First-principles data

## orthorhombic Sm₄Mg₁₃Ni₄Cd₃ (Amm2)
r2SCAN meta-GGA results
V/N: 21.4 Å³ per atom

## trigonal Be₄AlC₂N (P3̄m1)
r2SCAN meta-GGA results
modulus of elasticity in shear: 150 GPa
Young's modulus: 357 GPa